Calculated properties

* wurtzite Al0.67Sc0.33N:Mg (6.25% of cation sites) with compensating N vacancies (2.08% of N sites), zero stress, one Al29Sc16Mg3N47 SQS supercell, coherent switching path through the planar layered-hexagonal structure: DFT (LDA) (remark: the same calculation in r2SCAN+rVV10 missed its lab check; real films switch at far lower fields) forward intrinsic coercive field (maximum-slope estimate from the switching path) 6.7 MV/cm, E_c (intrinsic, max. path slope, backward) 5.7 MV/cm
* wurtzite Al0.67Sc0.33N doped with 4.17% La on the cation sites, zero stress, one Al30Sc16La2N48 SQS supercell, coherent switching path through the planar layered-hexagonal structure: DFT (PBEsol) (remark: the same calculation in r2SCAN+rVV10 missed its lab check; real films switch at far lower fields) forward intrinsic coercive field (maximum-slope estimate from the switching path) 11.4 MV/cm, E_c (intrinsic, max. path slope, backward) 12.6 MV/cm
* wurtzite AlN doped with 33.3% In on the cation sites, zero stress, one Al32In16N48 SQS supercell, coherent switching path through the planar layered-hexagonal structure: DFT (PBEsol) (remark: the same calculation in r2SCAN+rVV10 missed its lab check; real films switch at far lower fields) forward intrinsic coercive field (maximum-slope estimate from the switching path) 33.7 MV/cm, E_c (intrinsic, max. path slope, backward) 34.0 MV/cm
* wurtzite Al0.67Sc0.33N with Y on 8.33% of the cation sites, (0001) film at -1% biaxial strain, one quasi-random Al28Sc16Y4N48 cell, uniform polarization reversal through the layered hexagonal structure: DFT (r2SCAN) (remark: the same calculation in r2SCAN+rVV10 missed its lab check; real films switch at far lower fields) forward intrinsic coercive field (maximum-slope estimate from the switching path) 26.1 MV/cm, E_c (intrinsic, max. path slope, backward) 26.4 MV/cm
* Pca2₁ ZrO2 with 6.25% Al on cation sites, compensated by vacancies on 1.56% of O sites, (111)-oriented film at 0% epitaxial strain, biaxial, one Zr30Al2O63 special quasirandom structure, uniform switching in which polar layers become spacers and vice versa: DFT (LDA) (remark: the same calculation in r2SCAN+rVV10 missed its lab check; real films switch at far lower fields) forward intrinsic coercive field (maximum-slope estimate from the switching path) 5.6 MV/cm, E_c (intrinsic, max. path slope, backward) 4.0 MV/cm
* wurtzite Al0.67Sc0.33N doped with 8.33% Ga on the cation sites, (0001) film, +3% biaxial strain, Al28Sc16Ga4N48 SQS cell, homogeneous polarization switching via the h-BN-like structure: r2SCAN+rVV10 (remark: this method missed its lab check; real films switch at far lower fields) forward intrinsic coercive field (maximum-slope estimate from the switching path) 10.8 MV/cm, E_c (intrinsic, max. path slope, backward) 10.7 MV/cm
* polar orthorhombic (Pca21) ZrO2 with Gd on 6.25% of the cation sites and Nb on 6.25% of the cation sites, stress-free, one quasi-random Zr28Gd2Nb2O64 cell, uniform polarization reversal with the polar and spacer layers swapping roles: DFT (LDA) (remark: the same calculation in r2SCAN+rVV10 missed its lab check; real films switch at far lower fields) forward intrinsic coercive field (maximum-slope estimate from the switching path) 8.4 MV/cm, E_c (intrinsic, max. path slope, backward) 9.6 MV/cm
* wurtzite ZnO doped with 8.33% Sr on the cation sites, zero stress, one Zn44Sr4O48 SQS supercell, coherent switching path through the planar layered-hexagonal structure: DFT (LDA) (remark: the same calculation in r2SCAN+rVV10 missed its lab check; real films switch at far lower fields) forward intrinsic coercive field (maximum-slope estimate from the switching path) 20.0 MV/cm, E_c (intrinsic, max. path slope, backward) 20.6 MV/cm
* wurtzite ZnO doped with 50% Mg on the cation sites, (0001) film, 0% biaxial strain, Zn24Mg24O48 SQS cell, homogeneous polarization switching via the h-BN-like structure: r2SCAN+rVV10 (remark: this method missed its lab check; real films switch at far lower fields) forward intrinsic coercive field (maximum-slope estimate from the switching path) 21.8 MV/cm, E_c (intrinsic, max. path slope, backward) 21.9 MV/cm
* polar orthorhombic HfO2 (space group 29) with a cation-site Si fraction of 6.25%, (111)-oriented film at -1% epitaxial strain, biaxial, one Hf30Si2O64 special quasirandom structure, uniform switching in which polar layers become spacers and vice versa: DFT (r2SCAN) (remark: the same calculation in r2SCAN+rVV10 missed its lab check; another path to the same state is lower; real films switch at far lower fields) forward intrinsic coercive field (maximum-slope estimate from the switching path) 6.9 MV/cm, E_c (intrinsic, max. path slope, backward) 6.9 MV/cm
* wurtzite AlN with Y on 16.7% of the cation sites, (0001) film at +1% biaxial strain, one quasi-random Al40Y8N48 cell, uniform polarization reversal through the layered hexagonal structure: DFT (LDA) (remark: the same calculation in r2SCAN+rVV10 missed its lab check; real films switch at far lower fields) forward intrinsic coercive field (maximum-slope estimate from the switching path) 27.0 MV/cm, E_c (intrinsic, max. path slope, backward) 26.9 MV/cm
* polar orthorhombic Hf0.5Zr0.5O2 (space group Pca2_1) with 6.25% of the cations replaced by Ta and 3.12% of the anions replaced by N, fully relaxed, one Hf15Zr15Ta2O62N2 SQS, uniform switching through the tetragonal P4_2/nmc structure: r2SCAN+rVV10 (remark: this method missed its lab check; real films switch at far lower fields) forward intrinsic coercive field (maximum-slope estimate from the switching path) 13.6 MV/cm, E_c (intrinsic, max. path slope, backward) 14.5 MV/cm
* polar orthorhombic (Pca21) HfO2 with Ce on 6.25% of the cation sites, (111) film at +2% biaxial strain, one quasi-random Hf30Ce2O64 cell, uniform polarization reversal with the polar and spacer layers swapping roles: DFT (PBEsol) (remark: the same calculation in r2SCAN+rVV10 missed its lab check; another path to the same state is lower; real films switch at far lower fields) forward intrinsic coercive field (maximum-slope estimate from the switching path) 14.3 MV/cm, E_c (intrinsic, max. path slope, backward) 14.2 MV/cm
* Y,Sc-codoped polar orthorhombic (Pca2_1) Hf0.5Zr0.5O2 with Y on 3.12% and Sc on 3.12% of the cation sites and compensating vacancies on 1.56% of the O sites, unstressed, one Hf15Zr15YScO63 SQS, uniform polarization inversion, SA-type oxygen displacement across the cation planes, Pbcm structure on the path: r2SCAN+rVV10 (remark: this method missed its lab check; real films switch at far lower fields) forward intrinsic coercive field (maximum-slope estimate from the switching path) 17.0 MV/cm, E_c (intrinsic, max. path slope, backward) 16.1 MV/cm
* wurtzite AlN with B on 8.33% of the cation sites, (0001) film at +3% biaxial strain, one quasi-random Al44B4N48 cell, uniform polarization reversal through the layered hexagonal structure: DFT (LDA) (remark: the same calculation in r2SCAN+rVV10 missed its lab check; real films switch at far lower fields) forward intrinsic coercive field (maximum-slope estimate from the switching path) 23.4 MV/cm, E_c (intrinsic, max. path slope, backward) 23.4 MV/cm
* polar orthorhombic ZrO2 (space group 29) with a cation-site C fraction of 3.12%, unstressed, one Zr31CO64 SQS, uniform polarization inversion, SA-type oxygen displacement across the cation planes, Pbcm structure on the path: DFT (PBEsol) (remark: the same calculation in r2SCAN+rVV10 missed its lab check; real films switch at far lower fields) forward intrinsic coercive field (maximum-slope estimate from the switching path) 24.1 MV/cm, E_c (intrinsic, max. path slope, backward) 32.1 MV/cm
* wurtzite Al0.75Sc0.25N doped with 16.7% Ga on the cation sites, (0001) film, +2% biaxial strain, Al28Sc12Ga8N48 SQS cell, homogeneous polarization switching via the h-BN-like structure: r2SCAN+rVV10 (remark: this method missed its lab check; real films switch at far lower fields) forward intrinsic coercive field (maximum-slope estimate from the switching path) 21.2 MV/cm, E_c (intrinsic, max. path slope, backward) 20.8 MV/cm
* polar orthorhombic HfO2 (space group Pca2₁), (101) orientation, 0% biaxial strain, uniform P reversal, polar ↔ spacer layer exchange: DFT (LDA) (remark: the same calculation in r2SCAN+rVV10 missed its lab check; real films switch at far lower fields) forward intrinsic coercive field (maximum-slope estimate from the switching path) 19.7 MV/cm, E_c (intrinsic, max. path slope, backward) 19.7 MV/cm
* polar orthorhombic (Pca21) HfO2 with Zr on 25% of the cation sites, with the dopants filling adjacent cation planes in turn, normal to the polar phase's b axis, stress-free, Hf24Zr8O64 cell, uniform polarization reversal with the polar and spacer layers swapping roles: DFT (r2SCAN) (remark: the same calculation in r2SCAN+rVV10 missed its lab check; another path to the same state is lower; real films switch at far lower fields) forward intrinsic coercive field (maximum-slope estimate from the switching path) 15.5 MV/cm, E_c (intrinsic, max. path slope, backward) 15.5 MV/cm
* polar orthorhombic ZrO2 (space group Pca2_1) with 12.5% of the cations replaced by Nb and 6.25% of the anions replaced by N, fully relaxed, one Zr28Nb4O60N4 SQS, uniform switching through the tetragonal P4_2/nmc structure: r2SCAN+rVV10 (remark: this method missed its lab check; the tetragonal structure is distorted; real films switch at far lower fields) forward intrinsic coercive field (maximum-slope estimate from the switching path) 9.2 MV/cm, E_c (intrinsic, max. path slope, backward) 10.6 MV/cm
* polar orthorhombic HfO2 (space group 29) with a cation-site Sn fraction of 12.5%, fully relaxed, one Hf28Sn4O64 SQS, uniform switching through the tetragonal P4_2/nmc structure: r2SCAN+rVV10 (remark: this method missed its lab check; the tetragonal structure is no minimum here, so the path may pass by others; real films switch at far lower fields) forward intrinsic coercive field (maximum-slope estimate from the switching path) 15.4 MV/cm, E_c (intrinsic, max. path slope, backward) 15.1 MV/cm
* Pca2₁ HfO2 with 6.25% Al on cation sites and compensating vacancies on 1.56% of O sites, dopants filling adjacent cation planes perpendicular to the b axis in turn, no applied stress, Hf30Al2O63 supercell, polarization reversed uniformly by way of the tetragonal phase: DFT (LDA) (remark: the same calculation in r2SCAN+rVV10 missed its lab check; real films switch at far lower fields) forward intrinsic coercive field (maximum-slope estimate from the switching path) 11.1 MV/cm, E_c (intrinsic, max. path slope, backward) 6.5 MV/cm
* wurtzite GaN doped with 50% Sc on the cation sites, (0001) film, -3% biaxial strain, Ga24Sc24N48 SQS cell, homogeneous polarization switching via the h-BN-like structure: DFT (r2SCAN) (remark: the same calculation in r2SCAN+rVV10 missed its lab check; real films switch at far lower fields) forward intrinsic coercive field (maximum-slope estimate from the switching path) 27.7 MV/cm, E_c (intrinsic, max. path slope, backward) 27.1 MV/cm
* wurtzite Ga0.75Sc0.25N with compensating vacancies on 2.08% of the cation sites and compensating vacancies on 2.08% of the N sites, stress-free, one quasi-random Ga35Sc12N47 cell, uniform polarization reversal through the layered hexagonal structure: r2SCAN+rVV10 (remark: this method missed its lab check; real films switch at far lower fields) forward intrinsic coercive field (maximum-slope estimate from the switching path) 27.1 MV/cm, E_c (intrinsic, max. path slope, backward) 24.8 MV/cm